Mg$_{2}$Rh$_{3}$Sn (#164); r²SCAN; minimum Mg–Rh interatomic distance: 2.67 Å; minimum Rh–Sn interatomic distance: 2.69 Å
La$_{2}$MnIr$_{4}$P$_{3}$ (#115); r²SCAN; minimum Ir–P interatomic distance: 2.36 Å; minimum Mn–Ir interatomic distance: 2.44 Å; minimum La–P interatomic distance: 3.15 Å
CsTl$_{2}$(CO$_{3}$)$_{2}$ (#2); r²SCAN; minimum C–O interatomic distance: 1.27 Å; minimum Tl–O interatomic distance: 2.37 Å; minimum Cs–O interatomic distance: 3.08 Å
Sr$_{2}$Mg$_{3}$Pd$_{4}$ (#64); r²SCAN; minimum Mg–Pd interatomic distance: 2.67 Å; minimum Sr–Pd interatomic distance: 3.02 Å
Li$_{2}$SrNpBr$_{8}$ (#2); r²SCAN+U; minimum Li–Br interatomic distance: 2.50 Å; minimum Np–Br interatomic distance: 2.74 Å; minimum Sr–Br interatomic distance: 3.00 Å
Ti6RhGe2 (P-62m); r²SCAN; minimum Ti–Rh interatomic distance: 2.50 Å; minimum Ti–Ge interatomic distance: 2.70 Å
K$_{3}$SrEu$_{2}$O$_{6}$ (#12); r²SCAN; minimum Eu–O interatomic distance: 2.30 Å; minimum Sr–O interatomic distance: 2.51 Å; minimum K–O interatomic distance: 2.69 Å
La$_{2}$Rh$_{3}$AgGe$_{4}$ (#115); r²SCAN; minimum Rh–Ge interatomic distance: 2.45 Å; minimum Ag–Ge interatomic distance: 2.59 Å; minimum La–Ge interatomic distance: 3.27 Å
YMgRh (#62); r²SCAN; minimum Mg–Rh interatomic distance: 2.72 Å; minimum Y–Rh interatomic distance: 2.91 Å
Cs2NaTlBr6 (Fm-3m); r²SCAN+rVV10; minimum Tl–Br interatomic distance: 2.74 Å; minimum Na–Br interatomic distance: 2.84 Å; minimum Cs–Br interatomic distance: 3.94 Å
RbAgPuS$_{3}$ (#63); r²SCAN+rVV10; minimum Ag–S interatomic distance: 2.46 Å; minimum Pu–S interatomic distance: 2.72 Å; minimum Rb–S interatomic distance: 3.31 Å
Tl$_{2}$Np$_{2}$TiS$_{6}$ (#12); r²SCAN+rVV10; minimum Ti–S interatomic distance: 2.49 Å; minimum Np–S interatomic distance: 2.76 Å; minimum Tl–S interatomic distance: 3.13 Å
C$_{6}$H$_{12}$N$_{2}$S$_{4}$ (#12); r²SCAN+rVV10; minimum C–H interatomic distance: 1.09 Å; minimum C–N interatomic distance: 1.29 Å; minimum C–S interatomic distance: 1.74 Å
C$_{3}$H$_{10}$CaCl$_{2}$N$_{2}$O$_{4}$ (#2); r²SCAN+rVV10; minimum O–H interatomic distance: 0.98 Å; minimum N–H interatomic distance: 1.01 Å; minimum C–H interatomic distance: 1.09 Å; minimum C–O interatomic distance: 1.25 Å; minimum H–Cl interatomic distance: 2.11 Å; minimum Ca–O interatomic distance: 2.26 Å
YZr$_{3}$Zn$_{4}$ (#166); r²SCAN; minimum Zr–Zn interatomic distance: 2.84 Å; minimum Y–Zn interatomic distance: 2.94 Å
Ti$_{2}$B$_{3}$ (#63); r²SCAN; smallest boron–boron separation d$_{min}$: 1.75 Å; minimum Ti–B interatomic distance: 2.33 Å
La$_{2}$NiSi (#11); r²SCAN; minimum Ni–Si interatomic distance: 2.38 Å; minimum La–Ni interatomic distance: 2.80 Å
Cu$_{2}$MnO$_{4}$ (#141); r²SCAN+U; minimum Cu–O interatomic distance: 1.85 Å; minimum Mn–O interatomic distance: 1.97 Å
Ba$_{2}$GeSbAs (#11); r²SCAN+rVV10; minimum Ge–As interatomic distance: 2.39 Å; minimum Ge–Sb interatomic distance: 2.81 Å; minimum Ba–As interatomic distance: 3.13 Å
C$_{5}$H$_{4}$MnN$_{2}$O$_{5}$ (#4); r²SCAN+rVV10; minimum O–H interatomic distance: 0.98 Å; minimum N–H interatomic distance: 1.03 Å; minimum C–H interatomic distance: 1.08 Å; minimum C–O interatomic distance: 1.25 Å; minimum C–N interatomic distance: 1.32 Å; minimum Mn–O interatomic distance: 2.11 Å
Ca5MnO6 (C2/m); r²SCAN+U; minimum Mn–O interatomic distance: 2.31 Å; minimum Ca–O interatomic distance: 2.35 Å
Sc$_{4}$Pd$_{3}$In (#166); r²SCAN; minimum Sc–Pd interatomic distance: 2.74 Å; minimum Sc–In interatomic distance: 2.97 Å
Mg$_{4}$PdAgAu$_{2}$ (#166); r²SCAN; minimum Mg–Pd interatomic distance: 2.76 Å; minimum Mg–Au interatomic distance: 2.77 Å; minimum Mg–Ag interatomic distance: 2.83 Å
Ba$_{2}$CdTe$_{3}$ (#62); r²SCAN+rVV10; minimum Cd–Te interatomic distance: 2.81 Å; minimum Ba–Te interatomic distance: 3.44 Å
Y$_{2}$ZnPdO$_{6}$ (#14); r²SCAN; minimum Pd–O interatomic distance: 2.00 Å; minimum Zn–O interatomic distance: 2.04 Å; minimum Y–O interatomic distance: 2.24 Å
Y$_{2}$Pt$_{3}$ZnGe$_{4}$ (#115); r²SCAN; minimum Pt–Ge interatomic distance: 2.43 Å; minimum Zn–Ge interatomic distance: 2.55 Å; minimum Y–Ge interatomic distance: 3.12 Å
Pd$_{8}$Ge$_{2}$As (#12); r²SCAN; minimum Pd–Ge interatomic distance: 2.40 Å; minimum Pd–As interatomic distance: 2.52 Å
SrCrThN$_{4}$ (#11); r²SCAN; minimum Cr–N interatomic distance: 1.71 Å; minimum Th–N interatomic distance: 2.39 Å; minimum Sr–N interatomic distance: 2.72 Å
Ba$_{3}$Sb (#62); r²SCAN+rVV10; minimum Ba–Sb interatomic distance: 3.54 Å
Mg$_{5}$Ag$_{6}$Sn (#65); r²SCAN; minimum Mg–Ag interatomic distance: 2.80 Å; minimum Ag–Sn interatomic distance: 2.95 Å
monoclinic thallium gallium diselenide; r²SCAN+rVV10; minimum Ga–Se interatomic distance: 2.39 Å; minimum Tl–Se interatomic distance: 3.28 Å
K$_{3}$Ho$_{3}$ZrSe$_{8}$ (#166); r²SCAN+rVV10; minimum Zr–Se interatomic distance: 2.73 Å; minimum Ho–Se interatomic distance: 2.83 Å; minimum K–Se interatomic distance: 3.25 Å